Relaxed structures from a DFT study of these cases:
- S on Si's site with added H near the interface of SiO2 on Si0.75Ge0.25(001) strained to Si
- S on Si's site near the interface of SiO2 on Si0.75Ge0.25(001) strained to Si

They can include metastable forms and reference structures, such as a clean host or a free molecule. Learned potentials proposed many of the starting structures, and made any amorphous part.

A periodic cell (Ge20H7O69SSi112, net moment 1 μB), relaxed in HSE06:
209
Lattice="10.8886 0 0 0 10.8886 0 0.5327 0.1803 30.2467" pbc="T T T"
O 2.837 8.184 0.162
O 8.344 2.707 0.266
Si 1.675 7.095 0.596
Si 3.95 9.31 0.638
Si 1.292 1.269 0.717
Si 4.417 4.126 0.655
Si 7.265 1.567 0.77
Si 9.457 3.775 0.849
Si 7.475 7.373 0.77
Si 9.162 9.101 0.751
Si 2.832 5.422 1.856
Si 5.602 8.198 1.941
Si 2.835 0.025 1.97
Si 8.339 5.519 1.971
Si 0.116 8.198 1.958
Si 5.701 2.769 2.053
Si 8.311 10.847 2.091
Si 0.072 2.608 2.179
Si 4.233 1.396 3.307
Si 1.527 4.068 3.314
Si 4.228 6.775 3.257
Si 1.489 9.54 3.338
Si 7.023 4.145 3.392
Si 9.729 6.798 3.358
Si 6.877 9.543 3.397
Si 9.637 1.272 3.511
Si 2.894 8.168 4.643
Si 2.905 2.753 4.691
Ge 0.164 5.408 4.744
Ge 5.559 5.441 4.732
Si 8.331 8.177 4.68
Si 8.337 2.753 4.765
Ge 0.148 10.812 4.828
Ge 5.53 10.908 4.768
Ge 1.554 1.386 6.125
Si 4.22 4.065 6.136
Ge 1.563 6.825 6.112
Ge 6.989 6.831 6.115
Si 4.18 9.498 6.117
Ge 6.954 1.405 6.153
Si 9.692 4.054 6.158
Si 9.636 9.458 6.165
Si 0.164 2.721 7.52
Si 5.572 2.746 7.532
Si 2.901 5.434 7.509
Si 8.333 5.416 7.501
Si 0.146 8.146 7.509
Si 5.588 8.193 7.475
Si 2.88 10.871 7.512
Si 8.318 10.869 7.502
Si 9.676 1.346 8.846
Si 4.264 6.82 8.836
Si 4.214 1.375 8.864
Si 1.557 4.05 8.86
Si 6.98 4.062 8.876
Si 9.681 6.782 8.85
Si 1.52 9.505 8.856
Si 6.93 9.543 8.855
Si 8.33 2.683 10.226
Ge 5.586 5.422 10.247
Ge 11.046 5.387 10.222
Si 2.947 8.201 10.194
Si 8.308 8.169 10.155
Ge 11.04 10.873 10.244
Si 2.916 2.733 10.265
Ge 5.553 10.907 10.268
Ge 1.639 6.77 11.548
Si 9.698 3.987 11.597
Ge 6.968 6.856 11.622
Si 9.601 9.502 11.557
Ge 1.562 1.363 11.672
Ge 6.936 1.398 11.706
Si 4.252 4.066 11.691
Si 4.193 9.557 11.68
Si 11.022 8.105 12.746
Si 8.384 5.419 12.871
Si 11.061 2.711 13.036
Si 5.575 8.219 13.002
Si 8.265 10.791 12.999
Si 2.931 5.423 13.066
Si 2.864 10.877 13.14
Si 5.613 2.817 13.157
S 9.908 6.616 13.858
Si 9.632 1.287 14.249
Si 1.364 9.374 14.291
Si 1.579 4.036 14.415
Si 4.272 6.882 14.377
Si 6.906 9.493 14.445
Si 7.089 4.227 14.48
Si 4.237 1.43 14.56
Si 10.85 10.702 15.592
Si 8.415 2.678 15.68
Si 2.779 8.143 15.689
Ge 5.795 5.756 15.849
H 8.985 7.287 15.841
Ge 0.282 5.272 15.938
Ge 5.619 10.911 15.909
Si 3.051 2.962 15.954
Si 8.027 8.353 16.16
O 1.068 0.772 16.332
Si 10.111 3.507 17.06
Si 4.222 4.619 17.097
Si 3.913 9.651 17.056
Si 7.316 1.237 17.156
Si 1.829 6.563 17.158
Si 9.363 9.846 17.214
O 2.349 2.533 17.421
Si 0.852 1.897 17.477
O 3.103 5.673 17.682
Ge 6.714 7.19 17.693
H 2.984 10.621 17.685
O 8.464 0.227 17.753
O 6.768 2.095 18.42
H 9.625 3.878 18.403
O 5.019 4.051 18.394
O 1.077 7.232 18.438
O 10.03 9.057 18.489
Si 5.121 8.583 18.7
O 0.444 1.136 18.843
Si 6.311 3.459 19.143
O 7.548 4.515 19.213
O 9.538 6.5 19.186
Si 10.625 7.717 19.19
Si 7.979 6.076 19.448
O 5.808 9.847 19.511
O 4.447 7.645 19.859
Si 10.973 1.21 20.412
O 5.838 3.11 20.63
O 9.376 1.147 20.736
O 11.056 8.142 20.689
O 0.676 2.605 20.94
O 7.766 6.364 21.042
Si 5.618 10.409 21.019
O 4.645 0.8 21.104
O 0.74 10.771 21.082
O 3.257 2.991 21.267
Si 4.711 2.364 21.504
Si 4.469 7.72 21.474
O 7.064 10.866 21.541
O 1.586 4.976 21.692
Si 10.953 9.421 21.673
Si 8.61 0.239 21.849
Si 1.785 3.355 21.832
O 2.974 7.332 21.933
O 4.94 9.217 21.895
O 9.374 9.705 21.916
O 5.481 6.669 22.157
Si 6.976 6.139 22.441
Si 2.289 6.066 22.658
O 6.967 4.58 22.894
O 5.202 2.56 23.033
O 0.792 9.103 23.069
O 8.713 0.972 23.276
O 1.538 2.817 23.33
O 3.461 5.242 23.405
O 7.605 6.993 23.664
O 1.269 6.618 23.775
Si 6.204 3.522 23.862
H 1.994 3.22 24.073
Si 0.613 8.017 24.244
O 9.95 7.747 24.478
Si 8.085 1.215 24.732
O 7.211 2.575 24.691
O 5.35 4.374 24.939
Si 3.925 5.115 24.934
Si 8.528 7.23 24.969
O 7.181 10.813 25.16
O 2.763 4.189 25.584
O 4.043 6.574 25.598
O 1.273 8.56 25.595
O 9.322 1.444 25.746
O 8.697 5.828 25.775
O 7.938 8.384 25.947
O 5.427 8.843 25.972
H 2.772 10.559 26.014
Si 6.868 9.578 26.169
O 0.753 2.69 26.411
Si 4.537 7.676 26.676
Si 2.112 9.425 26.67
Si 10.146 2.239 26.876
Si 2.025 3.566 26.874
O 9.349 3.615 27.216
Si 8.956 5.191 27.239
O 3.238 8.417 27.295
O 3.099 2.627 27.623
O 5.264 4.175 27.682
O 6.909 10.216 27.66
O 1.612 4.795 27.821
O 5.398 6.853 27.786
O 1.107 9.993 27.803
O 10.167 6.029 27.945
O 5.36 1.475 28.005
O 10.329 1.191 28.103
O 7.59 5.357 28.077
Si 4.553 2.842 28.284
Si 6.011 5.462 28.35
Si 6.149 0.259 28.739
Si 0.573 5.542 28.797
Si 11.014 10.783 28.81
O 9.92 9.747 29.418
O 1.385 6.738 29.518
H 7.733 7.314 29.583
O 5.111 10.214 29.557
O 7.224 0.954 29.713
O 4.409 3.144 29.868
O 10.925 4.47 29.867
H 2.375 2.377 29.979
O 5.766 5.384 29.955
O 0.93 0.366 30.123

A periodic cell (Ge20H7O69SSi112, net moment 1 μB), relaxed in HSE06:
209
Lattice="10.8886 0 0 0 10.8886 0 0.5327 0.1803 30.2467" pbc="T T T"
O 2.82 8.199 0.16
O 8.327 2.719 0.258
Si 4.398 4.133 0.643
Si 1.659 7.106 0.59
Si 3.938 9.322 0.63
Si 1.278 1.283 0.71
Si 9.147 9.114 0.744
Si 7.251 1.575 0.759
Si 9.44 3.789 0.84
Si 7.455 7.39 0.765
Si 2.813 5.431 1.85
Si 5.582 8.212 1.942
Si 2.822 0.041 1.962
Si 5.682 2.779 2.043
Si 8.318 5.534 1.963
Si 0.097 8.211 1.953
Si 8.293 10.86 2.087
Si 0.051 2.62 2.174
Si 4.21 1.414 3.305
Si 1.5 4.085 3.311
Si 4.204 6.789 3.255
Si 1.469 9.557 3.33
Si 6.999 4.16 3.384
Si 9.699 6.82 3.355
Si 6.853 9.563 3.395
Si 9.613 1.289 3.509
Si 2.869 8.185 4.64
Si 2.879 2.772 4.689
Ge 0.133 5.43 4.739
Ge 5.535 5.456 4.729
Si 8.301 8.2 4.685
Ge 5.505 0.038 4.767
Si 8.311 2.77 4.763
Ge 0.126 10.828 4.823
Ge 1.526 1.405 6.125
Si 4.191 4.086 6.136
Ge 1.527 6.848 6.109
Ge 6.952 6.853 6.119
Si 4.151 9.518 6.116
Ge 6.924 1.427 6.153
Si 9.658 4.082 6.156
Si 9.606 9.487 6.169
Si 0.133 2.75 7.512
Si 5.541 2.767 7.535
Si 8.295 5.44 7.506
Si 2.863 5.456 7.503
Si 5.548 8.214 7.484
Si 11.001 8.172 7.512
Si 2.852 10.891 7.515
Si 8.289 10.901 7.511
Si 9.634 1.408 8.85
Si 4.198 6.853 8.843
Si 4.188 1.393 8.87
Si 1.533 4.064 8.86
Si 6.929 4.097 8.884
Si 9.647 6.805 8.853
Si 1.476 9.54 8.861
Si 6.904 9.559 8.856
Si 8.291 2.744 10.249
Ge 5.511 5.448 10.245
Ge 11.019 5.402 10.211
Si 2.878 8.228 10.219
Si 8.277 8.186 10.166
Ge 11 10.934 10.232
Si 2.888 2.748 10.276
Ge 5.532 10.924 10.271
Si 9.579 9.556 11.532
Si 9.677 4.047 11.63
Ge 1.576 6.773 11.58
Ge 6.905 6.862 11.607
Ge 1.528 1.392 11.691
Ge 6.913 1.425 11.707
Si 4.203 4.085 11.717
Si 4.16 9.577 11.677
Si 10.962 8.15 12.742
Si 8.334 5.476 12.892
Si 5.538 8.241 12.999
Si 8.241 10.818 12.999
Si 11.022 2.744 13.058
Si 2.876 5.443 13.105
Si 2.839 10.891 13.142
Si 5.592 2.833 13.163
S 9.572 6.963 13.902
Si 9.635 1.282 14.266
Si 1.373 9.347 14.283
Si 4.265 6.881 14.389
Si 6.861 9.532 14.437
Si 1.464 4.11 14.471
Si 7.093 4.214 14.495
Si 4.194 1.462 14.553
Si 10.884 10.679 15.576
Si 8.418 2.648 15.715
Si 2.758 8.097 15.719
Ge 5.806 5.745 15.842
Si 3.005 2.999 15.945
Si 8.134 8.26 15.918
Ge 5.565 10.927 15.91
H 10.042 6.173 16.08
O 1.146 0.684 16.336
Ge 0.288 5.173 16.256
Si 4.261 4.591 17.096
Si 3.926 9.596 17.069
Si 9.392 9.735 17.114
Si 7.32 1.16 17.158
Si 10.11 3.324 17.195
Si 1.904 6.518 17.281
O 2.355 2.517 17.419
Si 0.907 1.78 17.502
Ge 6.873 7.18 17.589
O 8.441 10.966 17.671
O 3.209 5.665 17.77
H 3.019 10.511 17.805
O 5.086 3.92 18.32
O 10.027 8.953 18.412
O 6.864 2.003 18.474
O 1.175 7.242 18.543
H 9.63 3.573 18.569
Si 5.247 8.545 18.642
O 0.556 1.003 18.872
Si 6.373 3.395 19.122
O 7.587 4.478 19.162
O 9.62 6.423 19.205
Si 10.659 7.686 19.206
Si 8.041 6.031 19.408
O 5.869 9.841 19.457
O 4.616 7.578 19.808
Si 11.029 1.17 20.421
O 5.879 3.116 20.617
O 9.423 1.118 20.711
O 11.025 8.161 20.705
O 0.717 2.589 20.9
O 7.78 6.323 20.997
Si 5.656 10.402 20.963
O 4.689 0.798 21.051
O 3.296 2.98 21.243
O 0.778 10.762 21.157
Si 4.536 7.696 21.42
Si 4.751 2.355 21.479
O 7.095 10.858 21.505
O 1.625 4.965 21.649
Si 10.963 9.417 21.717
Si 8.631 0.247 21.839
Si 1.82 3.345 21.797
O 3.027 7.303 21.841
O 4.963 9.211 21.826
O 9.391 9.717 21.975
O 5.527 6.674 22.171
Si 7.019 6.122 22.418
Si 2.339 6.058 22.604
O 6.994 4.569 22.891
O 5.235 2.544 23.012
O 0.811 9.081 23.101
O 8.702 1.022 23.245
O 1.561 2.815 23.296
O 3.501 5.237 23.37
O 7.676 6.981 23.623
O 1.332 6.608 23.733
Si 6.219 3.516 23.854
H 1.998 3.229 24.043
Si 0.657 7.975 24.257
O 10.006 7.674 24.515
Si 8.096 1.225 24.718
O 7.214 2.579 24.708
O 5.353 4.365 24.925
Si 3.936 5.121 24.908
Si 8.552 7.209 24.961
O 7.206 10.811 25.138
O 2.759 4.213 25.561
O 4.058 6.579 25.576
O 1.32 8.509 25.61
O 9.343 1.442 25.722
O 8.661 5.808 25.778
O 7.962 8.385 25.914
O 5.451 8.838 25.945
H 2.771 10.548 26.013
Si 6.889 9.576 26.146
O 0.761 2.702 26.389
Si 4.563 7.673 26.657
Si 2.133 9.406 26.677
Si 10.16 2.236 26.857
Si 2.032 3.579 26.854
O 9.353 3.603 27.211
Si 8.955 5.177 27.238
O 3.279 8.418 27.301
O 3.109 2.635 27.592
O 6.913 10.216 27.64
O 5.281 4.17 27.672
O 1.619 4.794 27.82
O 5.43 6.847 27.759
O 1.117 9.967 27.806
O 10.173 6.024 27.919
O 5.357 1.47 27.996
O 10.351 1.181 28.077
O 7.606 5.338 28.105
Si 4.557 2.843 28.269
Si 6.022 5.457 28.346
Si 6.151 0.255 28.724
Si 0.572 5.545 28.786
Si 11.023 10.776 28.799
O 9.917 9.756 29.411
O 1.377 6.746 29.507
O 5.115 10.21 29.547
H 7.705 7.336 29.578
O 7.222 0.955 29.701
O 4.398 3.15 29.851
O 10.911 4.482 29.86
O 5.747 5.393 29.946
H 2.355 2.401 29.976
O 0.935 0.37 30.11

A periodic cell (Ge20H7O69SSi112, charge -1), relaxed in HSE06:
209
Lattice="10.8886 0 0 0 10.8886 0 0.5327 0.1803 30.2467" pbc="T T T"
O 2.832 8.191 0.164
O 8.339 2.714 0.269
Si 1.671 7.1 0.602
Si 3.946 9.316 0.644
Si 1.29 1.276 0.719
Si 4.418 4.13 0.663
Si 7.262 1.572 0.778
Si 7.472 7.382 0.771
Si 9.16 9.109 0.754
Si 9.451 3.782 0.856
Si 2.831 5.427 1.861
Si 5.599 8.205 1.946
Si 2.832 0.034 1.974
Si 8.333 5.529 1.974
Si 0.113 8.208 1.962
Si 5.698 2.775 2.061
Si 8.31 10.854 2.097
Si 0.068 2.613 2.182
Si 4.228 1.404 3.314
Si 1.524 4.073 3.319
Si 4.226 6.782 3.264
Si 1.487 9.549 3.344
Si 7.02 4.154 3.399
Si 9.717 6.816 3.361
Si 6.875 9.551 3.403
Si 9.635 1.279 3.518
Si 2.893 8.176 4.648
Si 2.903 2.761 4.702
Ge 0.156 5.424 4.735
Ge 5.559 5.45 4.742
Si 8.325 8.191 4.699
Ge 5.528 0.028 4.77
Si 8.336 2.762 4.771
Ge 0.148 10.821 4.837
Ge 1.555 1.392 6.139
Si 4.221 4.073 6.147
Ge 1.551 6.835 6.108
Ge 6.981 6.84 6.134
Si 4.183 9.506 6.122
Ge 6.951 1.412 6.155
Si 9.691 4.075 6.153
Si 9.634 9.477 6.183
Si 0.166 2.752 7.512
Si 5.577 2.75 7.541
Si 2.885 5.445 7.503
Si 8.333 5.423 7.513
Si 0.146 8.158 7.519
Si 5.58 8.207 7.495
Si 2.887 10.873 7.523
Si 8.317 10.896 7.521
Si 9.664 1.417 8.846
Si 4.218 6.841 8.835
Si 4.222 1.377 8.875
Si 1.565 4.054 8.87
Si 6.974 4.074 8.889
Si 9.681 6.794 8.859
Si 1.514 9.521 8.869
Si 6.942 9.549 8.869
Ge 5.535 5.427 10.21
Ge 11.053 5.394 10.224
Si 2.914 8.204 10.237
Si 8.317 8.173 10.176
Ge 11.038 10.941 10.204
Si 2.926 2.731 10.279
Si 8.335 2.732 10.279
Ge 5.566 10.912 10.282
Si 9.656 9.547 11.509
Ge 1.641 6.721 11.604
Ge 6.934 6.814 11.575
Ge 1.574 1.363 11.683
Ge 6.96 1.391 11.732
Si 9.746 4.021 11.659
Si 4.271 4.055 11.7
Si 4.21 9.55 11.691
Si 11.055 8.16 12.717
Si 8.37 5.455 12.883
Si 5.595 8.194 12.993
Si 8.303 10.768 13
Si 11.111 2.721 13.073
Si 2.946 5.372 13.102
Si 2.883 10.87 13.143
Si 5.646 2.822 13.172
S 9.337 7.247 13.62
Si 9.647 1.295 14.248
Si 1.402 9.361 14.304
Si 4.276 6.877 14.375
Si 6.955 9.436 14.444
Si 1.556 4.072 14.498
Si 7.133 4.225 14.514
Si 4.263 1.416 14.553
Si 10.863 10.693 15.575
Si 8.481 2.689 15.722
Ge 10.964 5.486 15.723
Si 2.768 8.089 15.716
Si 3.064 2.933 15.943
Ge 5.791 5.746 15.852
Ge 5.65 10.882 15.883
H 8.974 7.109 16.013
Si 8.059 8.259 16.172
O 1.066 0.75 16.346
Si 10.234 3.604 16.992
Si 3.921 9.634 17.028
Si 7.35 1.211 17.14
Si 4.227 4.581 17.085
Si 1.765 6.422 17.103
Si 9.387 9.794 17.184
O 2.39 2.487 17.42
Si 0.862 1.914 17.458
O 8.468 0.16 17.729
O 3.083 5.6 17.67
Ge 6.689 7.179 17.712
H 3.004 10.619 17.653
H 9.722 3.918 18.347
O 6.798 2.048 18.427
O 5.048 4.016 18.375
O 1.08 7.134 18.423
O 10.083 9.03 18.462
Si 5.103 8.581 18.697
O 0.438 1.166 18.836
Si 6.336 3.422 19.125
O 7.57 4.479 19.218
O 9.524 6.488 19.188
Si 10.648 7.671 19.155
Si 7.971 6.051 19.433
O 5.803 9.834 19.524
O 4.418 7.656 19.869
Si 10.964 1.206 20.395
O 5.847 3.085 20.618
O 9.366 1.141 20.733
O 11.072 8.113 20.662
O 0.665 2.585 20.973
O 7.757 6.344 21.035
Si 5.609 10.4 21.024
O 4.631 0.788 21.113
O 0.726 10.756 21.054
O 3.257 2.992 21.253
Si 4.709 2.357 21.486
Si 4.46 7.721 21.477
Si 10.945 9.397 21.628
O 7.051 10.866 21.559
O 1.58 4.962 21.709
Si 8.607 0.217 21.833
Si 1.787 3.34 21.835
O 4.935 9.214 21.914
O 9.362 9.677 21.872
O 2.97 7.329 21.955
O 5.475 6.67 22.163
Si 6.971 6.135 22.429
Si 2.283 6.059 22.665
O 6.961 4.578 22.895
O 5.189 2.561 23.022
O 0.77 9.092 23.04
O 8.733 0.926 23.277
O 1.572 2.801 23.341
O 3.458 5.238 23.415
O 7.61 6.987 23.656
Si 6.199 3.512 23.848
O 1.259 6.613 23.781
H 2.034 3.218 24.072
Si 0.608 8.022 24.227
O 9.949 7.757 24.498
Si 8.091 1.202 24.718
O 7.215 2.559 24.662
O 5.351 4.356 24.941
Si 3.932 5.108 24.937
Si 8.524 7.228 24.964
O 7.181 10.809 25.167
O 2.769 4.19 25.596
O 4.056 6.567 25.603
O 1.286 8.586 25.564
O 9.32 1.448 25.74
O 8.695 5.826 25.772
O 7.922 8.373 25.948
O 5.417 8.85 25.983
H 2.788 10.569 26.034
Si 6.863 9.576 26.174
O 0.752 2.693 26.415
Si 4.532 7.674 26.681
Si 2.111 9.429 26.662
Si 10.143 2.241 26.871
Si 2.024 3.568 26.88
O 9.345 3.616 27.214
Si 8.954 5.193 27.236
O 3.225 8.408 27.291
O 3.097 2.627 27.631
O 5.262 4.179 27.686
O 6.908 10.217 27.665
O 1.61 4.796 27.829
O 5.394 6.858 27.795
O 1.095 9.99 27.79
O 10.167 6.03 27.942
O 5.36 1.478 28.007
O 10.324 1.191 28.098
O 7.588 5.361 28.074
Si 4.553 2.845 28.289
Si 6.01 5.465 28.355
Si 6.148 0.261 28.744
Si 0.569 5.545 28.802
Si 11.013 10.786 28.805
O 9.92 9.755 29.419
O 1.381 6.742 29.521
H 7.728 7.326 29.583
O 5.107 10.218 29.559
O 7.221 0.959 29.717
O 4.412 3.148 29.872
O 10.916 4.474 29.868
H 2.373 2.393 29.988
O 5.769 5.385 29.958
O 0.943 0.374 30.106

A periodic cell (Ge20H7O69SSi112, charge -1), relaxed in HSE06:
209
Lattice="10.8886 0 0 0 10.8886 0 0.5327 0.1803 30.2467" pbc="T T T"
O 2.838 8.19 0.165
O 8.341 2.712 0.268
Si 1.678 7.1 0.608
Si 1.293 1.275 0.725
Si 4.417 4.129 0.655
Si 3.951 9.315 0.65
Si 7.263 1.57 0.777
Si 7.474 7.38 0.782
Si 9.163 9.107 0.76
Si 9.453 3.78 0.86
Si 2.833 5.425 1.864
Si 2.833 0.03 1.981
Si 8.337 5.525 1.984
Si 0.117 8.205 1.966
Si 5.6 8.203 1.955
Si 5.695 2.772 2.058
Si 8.308 10.853 2.101
Si 0.066 2.61 2.188
Si 4.227 1.403 3.32
Si 1.522 4.074 3.323
Si 4.224 6.78 3.272
Si 7.015 4.149 3.403
Si 9.725 6.81 3.369
Si 1.486 9.546 3.353
Si 6.874 9.551 3.411
Si 9.631 1.278 3.525
Si 2.897 2.76 4.705
Ge 5.555 5.446 4.749
Si 2.89 8.172 4.661
Si 8.327 8.187 4.698
Si 8.329 2.758 4.78
Ge 0.161 5.421 4.755
Ge 0.142 10.818 4.845
Ge 5.525 10.915 4.781
Ge 1.544 1.397 6.144
Ge 1.555 6.834 6.134
Ge 6.982 6.84 6.132
Si 4.178 9.502 6.135
Ge 6.946 1.409 6.171
Si 4.209 4.074 6.153
Si 9.681 4.071 6.165
Si 9.629 9.469 6.189
Si 0.149 2.742 7.53
Si 5.561 2.753 7.546
Si 2.893 5.442 7.533
Si 8.328 5.429 7.517
Si 0.135 8.153 7.535
Si 5.583 8.197 7.502
Si 2.869 10.873 7.525
Si 8.31 10.881 7.531
Si 4.204 1.376 8.875
Si 9.664 1.38 8.864
Si 1.534 4.067 8.882
Si 6.964 4.078 8.887
Si 4.245 6.835 8.867
Si 9.671 6.787 8.882
Si 1.506 9.52 8.878
Si 6.941 9.532 8.887
Si 2.902 8.194 10.23
Si 8.332 8.183 10.214
Si 2.892 2.733 10.268
Si 8.314 2.717 10.251
Ge 5.581 5.438 10.267
Ge 11.049 5.415 10.265
Ge 5.544 10.898 10.272
Ge 11.004 10.882 10.253
Si 9.67 4.032 11.637
Ge 1.533 6.869 11.639
Si 9.702 9.45 11.618
Ge 1.551 1.351 11.676
Ge 6.924 1.393 11.706
Si 4.224 4.069 11.687
Ge 6.991 6.83 11.658
Si 4.172 9.559 11.684
Si 8.291 10.78 12.949
Si 11.025 2.7 13.021
Si 8.31 5.36 12.995
Si 2.904 5.465 13.028
Si 10.826 7.952 12.999
Si 5.565 8.208 12.986
Si 5.535 2.761 13.149
Si 2.83 10.852 13.155
H 9.227 6.21 13.804
Si 1.331 9.344 14.219
Si 9.625 1.259 14.254
Si 1.51 4.097 14.351
Si 4.25 6.888 14.376
Si 6.949 9.466 14.392
Si 4.179 1.401 14.541
Si 6.972 4.122 14.462
Si 10.885 10.677 15.58
Si 8.349 2.627 15.654
Si 2.736 8.141 15.673
Ge 5.773 5.724 15.816
Si 2.998 3.002 15.92
Ge 5.616 10.87 15.879
Ge 11.147 5.274 16.027
S 10.095 7.285 15.968
Si 8.183 8.249 16.044
O 1.076 0.783 16.329
Si 10.017 3.486 17.04
Si 3.926 9.601 17.041
Si 4.214 4.612 17.085
Si 7.301 1.177 17.152
Si 1.856 6.573 17.21
Si 9.401 9.806 17.2
Si 0.811 1.921 17.439
O 2.281 2.614 17.4
Ge 6.822 7.142 17.593
O 8.431 0.143 17.734
O 3.116 5.658 17.723
H 3.045 10.576 17.735
O 6.787 2.045 18.435
H 9.582 3.819 18.41
O 5.027 3.991 18.352
O 1.136 7.235 18.519
O 10.01 9.071 18.549
Si 5.223 8.556 18.633
O 0.398 1.178 18.816
Si 6.319 3.426 19.117
O 7.55 4.488 19.203
O 9.573 6.465 19.235
Si 10.635 7.71 19.19
Si 8.004 6.047 19.422
O 5.856 9.841 19.465
O 4.62 7.575 19.81
Si 10.951 1.226 20.385
O 5.832 3.114 20.613
O 9.358 1.17 20.731
O 11.046 8.137 20.708
O 0.667 2.608 20.934
O 7.745 6.343 21.015
Si 5.627 10.407 20.964
O 0.721 10.782 21.042
O 4.647 0.795 21.053
O 3.253 2.977 21.266
Si 4.523 7.699 21.418
Si 4.712 2.353 21.477
O 7.053 10.876 21.532
O 1.59 4.976 21.665
Si 10.942 9.437 21.651
Si 8.597 0.253 21.837
Si 1.78 3.356 21.818
O 3.011 7.309 21.827
O 4.938 9.215 21.831
O 9.365 9.723 21.912
O 5.501 6.685 22.201
Si 6.995 6.13 22.432
Si 2.306 6.082 22.599
O 6.97 4.572 22.895
O 5.208 2.541 23.009
O 0.786 9.155 23.057
O 8.696 0.985 23.267
O 1.525 2.836 23.323
O 3.458 5.259 23.381
O 7.664 6.978 23.641
O 1.298 6.668 23.71
Si 6.194 3.511 23.848
H 1.973 3.254 24.063
Si 0.64 8.051 24.216
O 9.988 7.758 24.499
Si 8.081 1.222 24.728
O 7.195 2.573 24.696
O 5.326 4.361 24.918
Si 3.914 5.126 24.91
Si 8.559 7.232 24.961
O 7.188 10.815 25.164
O 2.742 4.217 25.569
O 4.05 6.58 25.584
O 1.326 8.585 25.559
O 9.324 1.458 25.733
O 8.719 5.832 25.773
O 7.946 8.383 25.93
O 5.436 8.842 25.969
H 2.802 10.581 26.052
Si 6.877 9.575 26.169
O 0.759 2.694 26.408
Si 4.544 7.673 26.67
Si 2.13 9.433 26.671
Si 10.151 2.242 26.87
Si 2.03 3.575 26.867
O 9.357 3.618 27.214
Si 8.971 5.196 27.239
O 3.248 8.414 27.295
O 3.119 2.636 27.594
O 5.293 4.168 27.672
O 6.914 10.21 27.662
O 1.62 4.789 27.833
O 5.405 6.846 27.774
O 1.099 9.98 27.791
O 10.184 6.031 27.942
O 5.364 1.468 28.004
O 10.332 1.184 28.088
O 7.604 5.367 28.073
Si 4.566 2.843 28.275
Si 6.024 5.46 28.348
Si 6.155 0.255 28.744
Si 0.581 5.542 28.808
Si 11.019 10.782 28.806
O 9.925 9.754 29.423
O 1.394 6.738 29.523
H 7.731 7.324 29.593
O 5.117 10.213 29.562
O 7.23 0.958 29.711
O 4.41 3.154 29.854
O 10.919 4.473 29.871
O 5.771 5.382 29.949
H 2.379 2.394 29.996
O 0.95 0.377 30.101
